Calculated properties

At the HISS level, F on O's site in amorphous In-Ga-Zn oxide (In:Ga:Zn = 1:1:2) (at an O site originally bonded to Zn at 1.94 Å, Zn at 2.00 Å, In at 2.12 Å, Ga at 2.14 Å) (remark: a learned potential made the glass; not checked against measurements; one site in one model; includes a lasting rearrangement of the glass) shows a Fermi level, counted upwards from the conduction band minimum, at which the ion takes two electrons and parts into a neutral O vacancy and a distant ion (charge +1) of 0.00 eV.

According to r²SCAN, F occupying the oxygen site in a-InGaZnO4 cooled from the melt at 3 K/ps (at an O site originally bonded to Ga at 1.87 Å, Zn at 2.06 Å, In at 2.12 Å) (remark: a learned potential made the glass; not checked against measurements; one site in one model; includes a lasting rearrangement of the glass) has a Fermi level, counted upwards from the conduction band minimum, at which the ion takes two electrons and parts into a neutral O vacancy and a distant ion (charge +1) of 0.68 eV.

At the DD-PBE0 level, fluorine substituting for oxygen in amorphous indium gallium oxide with In:Ga = 2:1 (at an O site originally bonded to In at 2.12 Å, In at 2.15 Å, In at 2.24 Å, In at 2.26 Å) (remark: a learned potential made the glass; not checked against measurements; one site in one model; it settled at another place or with other bonds; includes a lasting rearrangement of the glass) shows a Fermi level, counted upwards from the conduction band minimum, at which the ion takes two electrons and parts into a neutral O vacancy and a distant ion (charge +1) of 0.85 eV.

According to HSE06, fluorine substituting for oxygen in amorphous indium gallium zinc oxide (In:Ga:Zn = 1:1:4) (at an O site originally bonded to Ga at 1.84 Å, Zn at 1.99 Å, In at 2.18 Å, Zn at 2.25 Å) (remark: a learned potential made the glass; not checked against measurements; one site in one model) has a Fermi level, counted upwards from the conduction band minimum, at which the ion takes two electrons and parts into a neutral O vacancy and a distant ion (charge +1) of 0.47 eV.

At the HSE06 level, fluorine substituting for oxygen in amorphous indium gallium oxide with In:Ga = 1:2 (at an O site originally bonded to Ga at 1.84 Å, In at 2.11 Å, In at 2.19 Å) (remark: a learned potential made the glass; not checked against measurements; one site in one model) shows a Fermi level, counted upwards from the conduction band minimum, at which the ion takes two electrons and parts into a neutral O vacancy and a distant ion (charge +1) of 0.29 eV.

According to HISS, chlorine substituting for oxygen in amorphous gallium zinc oxide with Ga:Zn = 1:1 (at an O site originally bonded to Ga at 1.92 Å, Ga at 1.96 Å, Zn at 2.00 Å, Zn at 2.21 Å) (remark: a learned potential made the glass; not checked against measurements; one site in one model) has a Fermi level, counted upwards from the conduction band minimum, at which the ion takes two electrons and parts into a neutral O vacancy and a distant ion (charge +1) of 0.51 eV.